Computed values

According to DD-PBE0 on HSE06 geometries, the Hf(Al)–Hf(Al) center in alpha-Al2O3 (charge +1, spin 1/2, about D3 symmetry, nucleus: O with 4 Al at 1.87 to 1.98 Å, 3.59 Å from the atom with the most spin, mean of 3 alike) has a ¹⁷O Fermi contact term of -1.04 MHz, a ¹⁷O dipolar hyperfine coupling T (A∥ = a_iso + 2T) of -0.20 MHz, a quadrupolar coupling constant χ of oxygen-17 of 2.35 MHz and a Voronoi spin population of the atom of 0.000 electrons.
At the r2SCAN on HSE06 geometries level, the Sc(Hf)–Ga(Hf) center in HfZrO4 in Pc (polar orthorhombic phase, Hf and Zr in alternate (001) planes, charge -1, spin 1/2, about C1 symmetry, nucleus: O with 1 Sc at 2.05 Å, 1 Zr at 2.11 Å and 1 Hf at 2.17 Å, 2.69 Å from the atom with the most spin) (remark: this charge is never the stable one; in a test radical the isotropic part was over 25% off the all-electron value) shows a ¹⁷O Fermi contact term of -17.0 MHz and a ¹⁷O dipolar hyperfine coupling T (A∥ = a_iso + 2T) of -13.9 MHz.
According to HSE06, the Mg(Ga)–C(O) center in beta-Ga2O3 (charge +2, spin 1/2, on the O site with 3 Ga at a mean 1.91 Å and the Ga site with 6 O at a mean 2.00 Å, about C1 symmetry, nucleus: O with 1 C at 1.37 Å and 2 Ga at 1.94 to 2.19 Å, 1.37 Å from the atom with the most spin) has a ¹⁷O Fermi contact term of -8.51 MHz, a ¹⁷O dipolar hyperfine coupling T (A∥ = a_iso + 2T) of -15.1 MHz, a quadrupolar coupling constant χ of oxygen-17 of -6.86 MHz, an EFG asymmetry parameter η of 0.88, a Voronoi spin population of the atom of 0.082 electrons and a local s-channel spin population (PAW-sphere projection) of 0.001 electrons.
According to PBEsol on HSE06 geometries, the Cu(i)–Mg(Hf) center in monoclinic HfO2 (charge +2, spin 1/2, about C1 symmetry, nucleus: O with 1 Cu at 1.81 Å, 2 Hf at 2.17 to 2.27 Å and 1 Mg at 2.23 Å, 2.71 Å from the atom with the most spin) has a ¹⁷O Fermi contact term of -13.0 MHz, a ¹⁷O dipolar hyperfine coupling T (A∥ = a_iso + 2T) of -11.3 MHz, a quadrupolar coupling constant χ of oxygen-17 of -6.84 MHz and a Voronoi spin population of the atom of 0.071 electrons.
According to PBEsol on HSE06 geometries, Nb on Zr's site next to Sc on Zr's site in monoclinic ZrO2 in P21/c (charge -1, spin 1/2, about C1 symmetry, nucleus: O with 3 Zr at 2.16 to 2.27 Å and 1 Nb at 2.17 Å, 2.17 Å from the atom with the most spin) has a ¹⁷O Fermi contact term of 2.33 MHz, a ¹⁷O dipolar hyperfine coupling T (A∥ = a_iso + 2T) of -3.62 MHz, a quadrupolar coupling constant χ of oxygen-17 of -1.09 MHz and a Voronoi spin population of the atom of 0.036 electrons.
According to HSE06, technetium substituting for zinc in ZnO (zinc(II) oxide) (charge +1, spin 2, about Cs symmetry, nucleus: O with 3 Zn at 1.99 to 2.01 Å and 1 Tc at 2.10 Å, 2.1 Å from the atom with the most spin) has a ¹⁷O Fermi contact term of 0.37 MHz, a ¹⁷O dipolar hyperfine coupling T (A∥ = a_iso + 2T) of 1.47 MHz, a quadrupolar coupling constant χ of oxygen-17 of -0.64 MHz, an EFG asymmetry parameter η of 0.78, a Voronoi spin population of the atom of 0.048 electrons and a Np↑ − Np↓ in the atom's PAW sphere of 0.009 electrons.
According to DD-PBE0 on HSE06 geometries, Cu on La's site in hexagonal La2O3 in P-3m1 (charge +1, spin 1/2, about C1 symmetry, nucleus: O with 4 La at 2.37 to 2.45 Å, 2.92 Å from the atom with the most spin) (remark: a lower, rearranged state exists) has a ¹⁷O Fermi contact term of -3.45 MHz, a ¹⁷O dipolar hyperfine coupling T (A∥ = a_iso + 2T) of -5.42 MHz, a quadrupolar coupling constant χ of oxygen-17 of -0.84 MHz and a Voronoi spin population of the atom of 0.029 electrons.
At the HSE06 level, the V(Ge)–Si(Ge) center in rutile GeO2 in P42/mnm (charge -2, spin 1, about C1 symmetry, nucleus: O with 2 Ge at 1.90 to 1.91 Å, with the most spin) shows a ¹⁷O Fermi contact term of -28.2 MHz, a ¹⁷O dipolar hyperfine coupling T (A∥ = a_iso + 2T) of -66.4 MHz, a Voronoi spin population of the atom of 0.881 electrons, a local s-channel spin population (PAW-sphere projection) of 0.014 electrons and a Np↑ − Np↓ in the atom's PAW sphere of 0.711 electrons.
At the PBEsol on HSE06 geometries level, the P(Si)–Ga(Si) center in quartz (SiO2) in P3221 (charge +1, spin 1/2, about C1 symmetry, nucleus: O with 2 Si at 1.60 to 1.64 Å, 2.51 Å from the atom with the most spin) (remark: HSE06, which gave the structure, may spread the hole too far) shows a ¹⁷O Fermi contact term of -8.75 MHz, a ¹⁷O dipolar hyperfine coupling T (A∥ = a_iso + 2T) of -16.6 MHz, a quadrupolar coupling constant χ of oxygen-17 of -4.23 MHz and a Voronoi spin population of the atom of 0.101 electrons.
According to r2SCAN on HSE06 geometries, the H(i)–Al(Ti) center in anatase TiO2 (charge +1, spin 1/2, about Cs symmetry, nucleus: O with 1 Al at 1.92 Å and 2 Ti at 2.08 to 2.35 Å, with the most spin) (remark: a lower, rearranged state exists; in a test radical the isotropic part was over 25% off the all-electron value) has a ¹⁷O Fermi contact term of -100 MHz and a ¹⁷O dipolar hyperfine coupling T (A∥ = a_iso + 2T) of -122 MHz.
According to r2SCAN on HSE06 geometries, F on O's site next to F on O's site in HfSiO4 in I41/amd (charge +1, spin 1/2, about C2 symmetry, nucleus: O with 1 Si at 1.63 Å and 2 Hf at 2.19 to 2.24 Å, 1.63 Å from the atom with the most spin, mean of 2 alike) (remark: this charge is never the stable one; in a test radical the isotropic part was over 25% off the all-electron value) has a ¹⁷O Fermi contact term of -39.0 MHz and a ¹⁷O dipolar hyperfine coupling T (A∥ = a_iso + 2T) of -6.56 MHz.
According to PBEsol on HSE06 geometries, N on O's site next to Na on Mg's site in MgO in Fm-3m (charge +3, spin 1/2, about C1 symmetry, nucleus: O with 5 Mg at 2.02 to 2.14 Å and 1 Na at 2.27 Å, 2.47 Å from the atom with the most spin) has a ¹⁷O Fermi contact term of -10.7 MHz, a ¹⁷O dipolar hyperfine coupling T (A∥ = a_iso + 2T) of -14.8 MHz, a quadrupolar coupling constant χ of oxygen-17 of 1.17 MHz and a Voronoi spin population of the atom of 0.093 electrons.
According to r2SCAN on HSE06 geometries, the V(O)–V(O) center in zircon (ZrSiO4) (charge -3, spin 1/2, about C1 symmetry, nucleus: O with 1 Si at 1.62 Å and 2 Zr at 2.11 to 2.28 Å, 2.28 Å from the atom with the most spin) (remark: in a test radical the isotropic part was over 25% off the all-electron value) has a ¹⁷O Fermi contact term of -8.55 MHz and a ¹⁷O dipolar hyperfine coupling T (A∥ = a_iso + 2T) of -3.87 MHz.
At the DD-PBE0 on HSE06 geometries level, the Li(Zn)–Li(Zn) center in InGaZnO4 in P2/m (Ga and Zn ordered in rows, charge -1, spin 1/2, about Cs symmetry, nucleus: O with 2 Ga at 1.86 to 2.12 Å and 2 Zn at 2.03 Å, 2.67 Å from the atom with the most spin) shows a ¹⁷O Fermi contact term of -5.41 MHz, a ¹⁷O dipolar hyperfine coupling T (A∥ = a_iso + 2T) of -7.71 MHz, a quadrupolar coupling constant χ of oxygen-17 of -2.74 MHz and a Voronoi spin population of the atom of 0.040 electrons.
According to r2SCAN on HSE06 geometries, Cr on Sn's site in rutile SnO2 in P42/mnm (charge 0, spin 1, about D2h symmetry, nucleus: O with 1 Cr at 1.93 Å and 2 Sn at 2.11 Å, 1.93 Å from the atom with the most spin, mean of 2 alike) (remark: in a test radical the isotropic part was over 25% off the all-electron value) has a ¹⁷O Fermi contact term of 4.68 MHz and a ¹⁷O dipolar hyperfine coupling T (A∥ = a_iso + 2T) of 3.43 MHz.
At the DD-PBE0 on HSE06 geometries level, the P(Si)–Al(Si) center in Si2N2O in Cmc21 (charge +1, spin 1/2, about C1 symmetry, nucleus: O with 2 Si at 1.62 Å, 2.68 Å from the atom with the most spin) shows a ¹⁷O Fermi contact term of -5.87 MHz, a ¹⁷O dipolar hyperfine coupling T (A∥ = a_iso + 2T) of -5.05 MHz, a quadrupolar coupling constant χ of oxygen-17 of -5.47 MHz and a Voronoi spin population of the atom of 0.026 electrons.
At the PBEsol on HSE06 geometries level, the Ni(Ti) defect in antiferrodistortive SrTiO3 (charge -1, spin 1/2, about C1 symmetry, nucleus: O with 1 Ti at 1.91 Å, 1 Ni at 1.94 Å and 4 Sr at 2.66 to 2.79 Å, 1.94 Å from the atom with the most spin) (remark: some of the distortion may be the host's own) shows a ¹⁷O Fermi contact term of -14.1 MHz, a ¹⁷O dipolar hyperfine coupling T (A∥ = a_iso + 2T) of -1.97 MHz, a quadrupolar coupling constant χ of oxygen-17 of -4.60 MHz and a Voronoi spin population of the atom of 0.007 electrons.
According to r2SCAN on HSE06 geometries, the V(In)–Mo(In) center in c-In2O3 (charge +1, spin 1/2, on the In site with 6 O at a mean 2.18 Å and the In site with 6 O at a mean 2.19 Å, about C1 symmetry, nucleus: O with 3 In at 2.16 to 2.30 Å, with the most spin) (remark: this charge is never the stable one; in a test radical the isotropic part was over 25% off the all-electron value) has a ¹⁷O Fermi contact term of -90.1 MHz and a ¹⁷O dipolar hyperfine coupling T (A∥ = a_iso + 2T) of -117 MHz.